crystal & space group & case & method & remark & result \\
\hline
H_i defect in amorphous In-Ga-Zn oxide, cation ratio In:Ga:Zn = 2:1:1 & - & charge state -1, H forms a hydroxyl on an O with three In neighbours (2.13, 2.18, 2.51 Å), nearest other O 1.61 Å from H & DFT (r2SCAN) & a learned potential made the glass; this method's wavenumbers just missed their lab check & calculated harmonic O-H stretch frequency 2937 cm^-1; O-H bond length 1.004 angstrom; Bader charge on H 0.63 e \\
•Ga≡N3 defect near the Al$_2$SiO$_5$/GaN(0001) interface & - & 0.9 Å into the GaN from interface 1, the Ga face, (0001), of GaN against Al2SiO5, total charge 0, reaction: Ga• + H2 → Ga-H + H & HISS & one path at one site in one model; the end was held apart, and is no minimum; the released atom ends up bonded, not free; not checked against measurements & reverse energy barrier 0.16 eV; ΔE = E$_{final}$ − E$_{initial}$ 0.45 eV \\
the reaction TiI4* + H* → TiI3* + HI* on Al-terminated Al3Ti(110) & - & - & harmonic transition-state theory on r2SCAN+rVV10//rev-vdW-DF2 & the same calculation in rev-vdW-DF2 missed its lab check on barriers; probably too high; only an estimate, as no saddle converged & log10 of the backward rate constant in site⁻¹ s⁻¹ at 300 °C and unit coverages 11.1 \\
a-In–Ga–Zn–O with cation ratio In:Ga:Zn = 2:3:1 & - & Zn atom (bonded to 4 O at 1.98 to 1.99 Å), quenched sample no. 2, free of defects & r2SCAN with semicore states & such values missed their lab check; a learned potential made the glass & ⁶⁷Zn quadrupole coupling C_Q (eQV_zz/h) 3.5 MHz \\
Pbcn ZrO$_2$ (110) slab in vacuum (4 cation layers) & - & top and bottom surfaces each with 3 H$_2$O added per 39 Å², Miller indices of the 5.0 × 5.6 × 5.2 Å cell & PBEsol on r2SCAN+rVV10 geometries & not checked against measurements; the Pbcn crystal isn't quite a minimum; it may have no barrier to the lower form; only metastable & ΔE vs. bulk m-phase (P21/c) and free H$_2$O at 0 K 40.3 meV per cation \\
a-In–Ga–Zn–O with cation ratio In:Ga:Zn = 5:1:3 & - & O atom (bonded to 2 In and 2 Zn; 3.22 Å from the defect) at an O vacancy holding one H (charge -1; as H on metal; the missing O was bonded to 1 Ga and 2 Zn; nearest metals In at 1.6 Å, In at 1.8 Å, Zn at 1.9 Å, Zn at 3.5 Å and In at 3.6 Å) & HSE06 on r2SCAN geometries & such values missed their lab check; a learned potential made the glass; it may ionize in a larger cell; metals trap two of the electrons, and in HSE06 such forms are almost never as stable as charge +1 & oxygen-17 quadrupolar coupling C_Q 3.31 MHz \\
isolated neutral Na–Pd atom pair & - & lowest-energy state found, separate α and β spatial orbitals & scalar-relativistic r2SCAN & - & twice the total spin projection (2S_z) at 0.5 Å 1; twice the total spin projection (2S_z) at 0.8 Å 1; twice the total spin projection (2S_z) at 0.9 Å 1; twice the total spin projection (2S_z) at 1 Å 1; twice the total spin projection (2S_z) at 1.1 Å 1; twice the total spin projection (2S_z) at 1.2 Å 1 \\
NiAl & Pm-3m & in uniaxial strain normal to (100), lateral lattice held & DFT (PBEsol) & past the first instability in r2SCAN & true axial stress σ$_t$ under 57% tensile strain 34.4 GPa; true axial stress σ$_t$ under 60% tensile strain 34.3 GPa; true axial stress σ$_t$ under 63% tensile strain 34.0 GPa; true axial stress σ$_t$ under 66% tensile strain 33.5 GPa \\
gas-phase dissociative ionization e⁻ + mmp → CH3OCH2C(CH3)2 + O⁺ + 2 e⁻ & - & parent molecule: 1-methoxy-2-methyl-2-propoxyl radical & CCSD(T)//ωB97X-D3(BJ) & not checked against measurements & thermochemical threshold E$_{th}$(0 K) 17.44 eV \\
Zr-substituted perovskite SrTiO$_3$ (1 Zr on Ti sites per 4 formula units) & - & (001)-oriented film under -1% epitaxial strain, P1 symmetry, pseudocubic axes a ≤ b, monodomain at 0 K and fixed strain & r2SCAN+rVV10 with PBEsol's Born charges and ε∞ & this method missed its lab check; for one orientation of the dopants; the cell is polar, so this may be a frozen ferroelectric's response; omits the quantum motion that keeps real SrTiO3 non-polar & minimum principal static relative permittivity 42.3; intermediate principal component of the diagonalized static dielectric tensor 640; largest principal static dielectric constant 720 \\
tetragonal (P42/nmc) ZrO2 with Bi on 12.5% of the cation sites and compensating vacancies on 3.12% of the O sites & - & stress-free, one quasi-random Zr28Bi4O62 cell & hybrid DFT (HSE06) & not checked against measurements; the tetragonal cell is distorted, and is tetragonal only on average & calculated band gap (counting any defect levels) 4.4 eV \\
gaseous AlCl3(OH2) & - & name: aquatrichloroaluminium & ωB97M-V//ωB97X-D3(BJ) & not checked against measurements & vertical ionization energy 11.18 eV; first adiabatic ionization energy 10.39 eV; vertical electron affinity 0.13 eV; EA (adiabatic, anion made up of loosely associated fragments) 0.83 eV; VDE (anion optimizes to a loose complex of fragments) 6.49 eV \\